Computed values

Calculations on an O atom (bonded to 1 Ga and 2 Zn; to 1 In, 1 Ga and 1 Zn without the defect; 2.97 Å from the defect) at interstitial H (charge -1; as a hydroxyl; nearest metals Ga at 2.3 Å, Zn at 2.4 Å, In at 2.7 Å, Zn at 2.8 Å and In at 2.9 Å) in amorphous mixed oxide of indium, gallium and zinc in the atomic proportions 5:1:3 with HSE06 on r²SCAN geometries (remark: such values missed their lab check; a learned potential made the glass; it may ionize in a larger cell; metals trap two of the electrons, and in HSE06 such forms are almost never as stable as charge +1; includes a lasting rearrangement of the glass) yield a nuclear quadrupole coupling constant C_Q of ¹⁷O of 4.52 MHz.
Calculations on the band of the twist of NH2 bonded to Al and Hf (mixed with the wag of NH2 bonded to Al and Hf; one mode per cell) at the reacting site before the step N-H* + N-Hf(NH2)3* → (N)2Hf(NH2)2* + NH3 (earlier: HfCl4 binds at N-H and loses Cl as HCl, then NH3 replaces the grafted group's Cl with NH2, releasing HCl (three times)) on AlN(10-10) surface with each top-layer Al capped by one NH<sub>2</sub> and each top-layer N by one H (A<sub>cell</sub> = 0.9 nm²) with r²SCAN+rVV10 yield a relative contribution of the named vibration to the band of 33 %.
Calculations on ε-TaN(10-11), N termination, with O in a subsurface interstitial site (O coverage of 1.2 atoms/nm², most favorable site 2.15 to 4.3 Å beneath the surface) with RPBE on rescaled rev-vdW-DF2 geometries (remark: the same calculation in rev-vdW-DF2 missed its lab check on pure metals) yield a ΔE<sub>abs</sub> of O vs. gas-phase H<sub>2</sub>O − H<sub>2</sub> (negative = exothermic) of 0.69 eV and a relative energy (on-surface oxygen taken as zero) of 2.66 eV.
Calculations on an In atom (bonded to 5 O at 2.08 to 2.26 Å) in amorphous In-Zn-O with In:Zn = 2:1 (non-defective cell, melt-quench realization 4) with r²SCAN with semicore states (remark: such values missed their lab check, which had only other elements; a learned potential made the glass) yield a nuclear quadrupole interaction constant C_Q(¹¹⁵In) of 186 MHz.
With HSE06 on r²SCAN geometries, we obtain for an O atom (bonded to 4 In; 3.57 Å from the defect) at interstitial H (charge -1; as H on metal; nearest metals In at 1.8 Å, Ga at 2.1 Å, In at 2.7 Å, In at 2.9 Å and In at 3.3 Å) in amorphous In-Ga-O with In:Ga = 3:1 (remark: such values missed their lab check; a learned potential made the glass; usually not the lowest form at this charge; the sign means little, as η is near 1) a nuclear quadrupole coupling constant C_Q of ¹⁷O of 2.60 MHz.
Calculations on an In atom (bonded to 5 O; 3.67 Å from the defect) at interstitial H (charge -1; as H on metal; nearest metals In at 1.8 Å, Ga at 1.9 Å, Zn at 2.5 Å, Zn at 3.2 Å and In at 3.3 Å) in amorphous In-Ga-Zn oxide (In:Ga:Zn = 2:1:3) with HSE06 on r²SCAN geometries (remark: such values missed their lab check, which had only other elements; a learned potential made the glass; usually not the lowest form at this charge; includes a lasting rearrangement of the glass) yield a nuclear quadrupole interaction constant C_Q(¹¹⁵In) of -126 MHz.
Calculations on the aqueous cleavage of the Si-O bond of Si(CH3)2(OH)-OH (a cluster model of a low-k organosilicate) by OH⁻ (extra explicit waters: 3, etchant: 1 M, mechanism: associative) with B3LYP-D4/C-PCM (remark: this method missed its lab check) yield a Gibbs energy change at 25 °C on going from the structure at the foot of the ωB97M-V barrier to the one at its top of 74.1 kJ/mol.
With binary-encounter-Bethe (BEB) theory on Hartree-Fock orbitals with an ωB97M-V threshold, we obtain for gaseous SiI (name: iodosilylidyne radical) (remark: this method missed its lab check) a peak electron-impact TICS of 9.65 Å².
With RPBE//rev-vdW-DF2, we obtain for the reaction Ni(CH2CHCH2)2(g) → Ni(s) + 2 C2H2(g) + 2 CH3(g) (remark: this method missed its lab check, putting depositions too far uphill) an electronic contribution to the reaction energy of 6.06 eV, a Gibbs reaction energy at 200 °C, all gases at 1 bar each of 3.35 eV, a Gibbs reaction energy at 300 °C, all gases at 1 bar each of 2.86 eV and a Gibbs reaction energy at 400 °C, all gases at 1 bar each of 2.38 eV.
Calculations on the (Ti<sub>Zr</sub> + C<sub>O</sub>) complex in monoclinic ZrO<sub>2</sub> (#14) (charge -1, spin 1/2, on the O site with 4 Zr at a mean 2.21 Å, about C1 symmetry, nucleus: C with 1 Ti at 1.99 Å and 3 Zr at 2.26 to 2.35 Å, part of the defect and with the most spin) with HSE06 hybrid DFT (remark: this charge is never the stable one) yield a ¹³C hyperfine A-tensor eigenvalue closest to zero of -21.7 MHz, an A(¹³C) principal value (second largest in magnitude) of -23.2 MHz, a largest-magnitude principal component of the carbon-13 HFC tensor of 148 MHz and a core-polarization contribution to the ¹³C isotropic hyperfine coupling constant of -69.4 MHz.
Calculations on Li on Ga's site next to Mn on Ga's site in wurtzite GaN (P63mc) (charge 0, spin 1, about Cs symmetry, nucleus: N with 1 Mn at 1.71 Å, 2 Ga at 2.00 Å and 1 Li at 2.27 Å, 1.71 Å from the atom with the most spin) with HSE06 hybrid DFT yield a p-projected spin magnetization within the atom's PAW sphere of -0.072 electrons.
With r²SCAN on HSE06 geometries, we obtain for Se on Si's site next to Te on Si's site in diamond cubic Si (Fd-3m) (charge +1, spin 1/2, about C3v symmetry, nucleus: Te with 3 Si at 2.57 Å, part of the defect, 4.08 Å from the atom with the most spin) (remark: probably depends on the cell's size; sensitive to the k-mesh; the isotropic part lacks core polarization; in a test radical the isotropic part was over 25% off the all-electron value) an A<sub>iso</sub>(¹²⁵Te) of -452 MHz and an anisotropic ¹²⁵Te hyperfine constant b (A∥ = a + 2b) of -6.93 MHz.
With HISS, we obtain for the point defect Te<sub>O</sub> in α-Al<sub>2</sub>O<sub>3</sub> (#167) (spin magnetic moments of 0 and 1 μB in charge states 0 and -1, respectively) (remark: one charge is never the lowest (negative U); this method missed its lab check) an E(0/-) - E<sub>VBM</sub> of 8.75 eV and an E<sub>CBM</sub> - E(0/-) of 0.70 eV.
Calculations on a C atom (bonded to H and 2 C; one of 5 alike) of intact adsorbed aniline on aminated monoclinic HfO2(001), with 3.8 bridging NH2 and 3.8 bridging OH per nm² (coverage 0.95 per nm²) with r²SCAN ΔSCF on r²SCAN+rVV10 geometries (remark: not checked against measurements; the surface is metastable, as it has a lower form) yield a C 1s XPS chemical shift vs. C bonded to H and 2 C in gaseous aniline, mean of 5 such atoms of -0.47 eV, an initial-state part of the C 1s shift (relative to C bonded to H and 2 C in gaseous aniline, a mean over 5 such atoms) of 0.59 eV and a final-state (screening) part of the C 1s shift (relative to C bonded to H and 2 C in gaseous aniline, a mean over 5 such atoms) of -1.06 eV.
With RPBE//rev-vdW-DF2, we obtain for the reaction Mo(CH2CHCH2)4* → Mo(CH2CHCH2)3* + CH2CHCH2* on Mo(110) precovered with 11.4 O per nm² (1.75 nm² cell) (remark: the layer has a lower arrangement that the search missed) an apparent activation energy relative to the gas-phase reactant of 3.59 eV.
Calculations on the aqueous-phase scission of the Si-C linkage by F⁻ in the SiF<sub>3</sub>-CH<sub>3</sub> cluster representing a low-κ organosilicate dielectric (no extra explicit H2O, [etchant] = 1 M, associative mechanism) with PBE0-D3(BJ)/SMD//B3LYP-D4 (remark: this method missed its lab check; rough, as its top isn't a saddle; B3LYP-D4 and ωB97M-V disagree, so the saddle may be misplaced; with so few waters the barrier may be far off) yield a common logarithm of the transition-state theory (TST) rate per bond per second in 1 molar etchant at 25 °C of -30.5.
Calculations on the O atom (of those within 4 Å) whose 1s level changes most at an O vacancy (charge +2) in low-density a-InGaZnO<sub>4</sub> (ρ = 4.75 g/cm³) with LAK ΔSCF on r²SCAN geometries (remark: not checked against measurements; a learned potential made the glass; without the cell's charged background, about 0.2 eV higher per unit of positive charge; some sites aren't minima in HSE06; some sites include a lasting rearrangement of the glass) yield an avg. ΔBE(O 1s) (36 sites, vs. mean O BE of the defect-free film) of 0.52 eV, a ΔBE(O 1s) relative to the O mean in the defect-free film (min of 36 sites) of -0.26 eV, a maximum ΔE<sub>B</sub>(O 1s) over 36 sites, referenced to the mean for O in the defect-free film of 1.17 eV and a mean O 1s binding-energy shift of the 5 sites coordinated by 2 In and 1 Ga, referenced to the mean for O in the defect-free film of 0.26 eV.
Calculations on the reaction of WClF<sub>5</sub> with HCl to form WCl<sub>2</sub>F<sub>4</sub> and HF in the gas phase with ωB97X-D3(BJ) yield a r(W–Cl) for the bond formed in the first product of 2.27 Å, a Mayer bond order of the new W-Cl bond in the first product of 1.14, a Hirshfeld partial charge on the W atom of the first product of 0.84 e, a H-F bond length in the second product (bond formed by the reaction) of 0.93 Å and a MBO of the newly formed H–F bond in product 2 of 0.97.
Calculations on Pd on Si's site in 4H-SiC (P63mc) (4H polytype, hexagonal (h) Si site, charge +2, no free-carrier scattering, 1e20 defects/cm³, averaged over directions) with HSE06 (partly with r²SCAN force constants) + T-matrix and Boltzmann transport (remark: the same calculation in r2SCAN missed its lab check on dopants that give free carriers; the defect's scattering is probably a little low; from a small supercell, whose images affect the defect strongly) yield a 300 K lattice thermal conductivity with phonon MFPs boundary-limited to 20 nm of 25.2 W/m-K, a 300 K lattice thermal conductivity with phonon MFPs boundary-limited to 100 nm of 53.1 W/m-K and a 300 K lattice thermal conductivity with phonon MFPs boundary-limited to 1000 nm of 86.6 W/m-K.
With ωB97X-D3(BJ), we obtain for the product complex of the gas-phase silylation Cu(iPr-amd) + SiH2Cl2 → Cu(SiHCl2) + HiPr-amd (singlet; HiPr-amd: N,N'-diisopropylacetamidine, iPr-amd: N,N'-diisopropylacetamidinate) a S − S(separated reactants) at 298 K and 1 bar of -170.6 J/(mol K) and a Hirshfeld fragment charge (first reactant) of 0.31 e.
Calculations on the (S<sub>Ge</sub> + Bi<sub>Ge</sub>) complex in Ge (at the measured lattice, charge 0, spin 1/2, about Cs symmetry, nucleus: Ge with 4 Ge at 2.45 Å, 6.15 Å from the atom with the most spin, mean of 2 alike) with r²SCAN on HSE06 geometries (remark: this charge is never the stable one; sensitive to the k-mesh; the isotropic part lacks core polarization) yield an isotropic ⁷³Ge hyperfine constant of -16.4 MHz and an anisotropic ⁷³Ge hyperfine coupling constant b (A∥ = a + 2b) of -1.30 MHz.
With PBE0-D3(BJ)/SMD//B3LYP-D4 with no outer waters, we obtain for the aqueous conversion of [Cu(C3H4N2)2(OH)(H2O)2]⁺ (square pyramidal, doublet, ligand bound by 2 ring N, protonated at ring N ×2) to [Cu(C3H3N2)(C3H4N2)(H2O)3]⁺ (square pyramidal, doublet, ligand bound by 2 ring N, protonated at ring N) (balanced by liquid water; ligand, in any protonation state: pyrazole) (remark: not checked against measurements) a Gibbs energy change under standard-state conditions at 25 °C of 5.4 kJ/mol.
Calculations on an In atom (neighbours O at 2.14, 2.15, 2.19, 2.20, 2.25 and 2.32 Å; nearest metal In at 3.27 Å; 2.37 Å from the defect) at interstitial H (charge +1; as a hydroxyl; nearest metals Zn at 2.3 Å, In at 2.4 Å, In at 2.4 Å, In at 2.6 Å and In at 3.7 Å) in amorphous In-Zn-O with In:Zn = 5:1 with LAK ΔSCF on r²SCAN geometries (remark: not checked against measurements; a learned potential made the glass; without the cell's charged background, about 0.2 eV higher per unit of positive charge) yield an In 3d core-level shift (CLS) from the mean In binding energy in the pristine film of 0.10 eV.
Calculations on the point defect Br<sub>O</sub> in beta-Ga<sub>2</sub>O<sub>3</sub> (#12) (oxygen site having 3 gallium neighbours, mean distance 1.91 Å, excess of spin-up over spin-down worth 0 μB at charge +3 and 1 μB at charge +2) with DD-r²SCAN (remark: one charge is never the lowest (negative U); one vibration describes it poorly; the host also self-traps holes; from an extrapolated curve; such barriers missed their lab check, and real ones can be far lower) yield a Marcus barrier height for hole trapping at the defect with charge +2 of 0.29 eV.
With HSE06 hybrid DFT, we obtain for a Si atom (bonded to 3 C at 1.90 to 1.96 Å and 1 Si at 2.52 Å; 2.2 Å from the defect's centre; 0.6 Å into the 4H-SiC from the interface) at an O vacancy with added H (charge -1; 0.8 Å into the amorphous SiO2 from the interface) in a stack of SiO<sub>2</sub> on (11-20) 4H-SiC (remark: one small model of the interface; its carriers may lie in a trap of the stack's own; the passivant doesn't stay bonded at the defect) an IAO atomic charge of silicon in the electronic ground state of 0.71 e.
With r2SCAN meta-GGA, we obtain for C on S's site next to Ti on Mo's site in 2H-MoS2 (P63/mmc) (2H polytype, at the measured lattice, charge 0, Cs symmetry, local vibrational mode: the highest of 3) a kinetic energy distribution (KED) fraction for the C atom in the defect of 0.89, a mode KE fraction on one Mo (1.99 Å from defect C) of 0.06, a mode KE fraction on one Mo (2.00 Å from defect C) of 0.03 and an inclination to the c axis of the motion of the carbon atom in the defect of 88 degrees.
Calculations on Si–Si bond cleavage by aqueous NH<sub>2</sub>O⁻ at the (111)-like SiH-Si corner site of the H-terminated Si10 cage cluster (extra explicit waters: 3, etchant: 1 M, mechanism: associative) with ωB97M-V/SMD//B3LYP-D4 (remark: this method missed its lab check) yield a gas-phase electronic component of the free-energy barrier at 25 °C of -24.2 kJ/mol, a continuum solvation component of the Gibbs free energy barrier at 25 °C of 56.3 kJ/mol, a zero-point correction to the Gibbs free energy barrier at 25 °C of -13.0 kJ/mol, a thermal enthalpy contribution to ΔG‡ at 25 °C of 4.6 kJ/mol and an entropy correction (-TΔS) to the Gibbs activation energy at 25 °C of 45.5 kJ/mol.
With PW6B95-D3(BJ)//ωB97X-D3(BJ), we obtain for the gas-phase protolysis Ti(CH3)2Cp2 + CH3OH → Ti(CH3O)(CH3)Cp2 + CH4 (remark: the same calculation in ωB97M-V missed its lab check on activation energies) an activation enthalpy at 298 K relative to the separated reactants on the singlet surface of 58.6 kJ/mol.
With r2SCAN meta-GGA, we obtain for the (Y<sub>Hf</sub> + F<sub>O</sub>) complex in ZrHfO<sub>4</sub> (#7) (polar orthorhombic phase, alternating Hf/Zr (001) layers, charge state -2, O site coordinated by 2 Zr (2.04–2.16 Å) and 1 Hf (2.13 Å)) (remark: such values missed their lab check) an initial-state O 1s BE shift vs. pristine bulk (one atom at 2.2 Å from the defect center, lower-valued of 2 distinct environments there) of -0.39 eV, an O 1s BE(defective) − BE(pristine), initial state only, single atom, higher-valued of 2 kinds of site at 2.2 Å from the defect centre of -0.24 eV, an initial-state O 1s BE shift vs. pristine bulk (one atom at 2.4 Å from the defect center, lower-valued of 2 distinct environments there) of -0.65 eV, an O 1s BE(defective) − BE(pristine), initial state only, single atom, higher-valued of 2 kinds of site at 2.4 Å from the defect centre of -0.49 eV, an O 1s binding energy shift relative to defect-free bulk in the initial-state approximation (single atom 2.6 Å from the defect centre) of -0.61 eV and an initial-state O 1s BE shift vs. pristine bulk (one atom at 3.2 Å from the defect center, lower-valued of 2 distinct environments there) of -0.51 eV.
With ωB97X-D3(BJ), we obtain for the gas-phase protolysis Ga(CH3)2Cl + HCl → Ga(CH3)Cl2 + CH4 a ΔS of reaction at 1 bar and 298 K of -7.3 J/(mol K) and a change in zero-point energy on reaction of 9.4 kJ/mol.
With ωB97M-V//ωB97X-D3(BJ), we obtain for the gas-phase dissociative ionization e⁻ + Sc(NMe2)3 → Sc(NMe2)2⁺ + NMe2 + 2 e⁻ (remark: not checked against measurements) a thermochemical reaction threshold ΔE(0 K) of 9.02 eV.
With r²SCAN+rVV10, we obtain for the reaction W-O + H2 → W-H + H-O of one molecule with one W-O bond in WO<sub>3</sub> (amorphous) (typical W–O site, d = 1.69 Å, attacked W coordinated by 5 O, leaving O coordinated by 1 W) (remark: this method missed its lab check on reaction energies; a learned potential made the glass; its cells are open ones, with large voids; the search is unsure in glasses with a metal; reducing the cations instead may be far more favourable; the attacked bond doesn't fully break) a ΔE<sub>r</sub> with respect to the isolated gas molecule and the empty glass host (exothermic if < 0) of 0.90 eV.